DFT results

amorphous InGaZnO4 of low density (4.75 g/cm³), O atom (bonded to 1 In, 1 Ga and 2 Zn; 2.95 Å from the defect) at interstitial H (charge -1; as H on metal; nearest metals Ga at 1.7 Å, Zn at 1.8 Å, Ga at 3.1 Å, In at 3.4 Å and In at 3.5 Å) / r2SCAN (remark: such values missed their lab check; a learned potential made the glass; usually not the lowest form at this charge) / ¹⁷O quadrupolar coupling constant C_Q: 2.64 MHz / asymmetry η_Q of the quadrupole coupling tensor: 0.66
Ru (ruthenium) (#194), substitutional Ag on the Ru site at a prismatic ⟨a⟩ edge dislocation, Burgers vector b = 1/3⟨11-20⟩, dislocation line ∥ [0001], glide plane (1-100), defect spacing along the line 8.5 Å / RPBE on PBEsol geometries (remark: the same calculation in r2SCAN missed its lab check in other metals) / defect–dislocation binding energy, positive for attraction: 1.55 eV
polar orthorhombic zirconia, copper atom occupying a zirconium lattice site (CuZr) / DD-RSH-CAM (remark: less sure for a partly filled d or f shell; this method missed its lab check) / (3+/+) level relative to the valence band maximum: 1.41 eV / (3+/+) level's depth below the conduction band minimum: 5.05 eV / (+/2-) level relative to the valence band maximum: 1.83 eV / (+/2-) level's depth below the conduction band minimum: 4.64 eV / (2-/3-) level relative to the valence band maximum: 5.29 eV / (2-/3-) level's depth below the conduction band minimum: 1.18 eV
bare CoSi2(111), ending in a Si-Co-Si trilayer, etch step HBr(g) → Br (on 1 Co and 1 Si) + H (on 1 Co and 1 Si) (HBr breaking its H-Br bond), 1.10 nm² cell / r2SCAN+rVV10 / bromine-hydrogen distance in the transition-state geometry, for the bond that breaks: 1.55 Å / lower bound on the imaginary frequency of the first-order saddle point: 186 cm^-1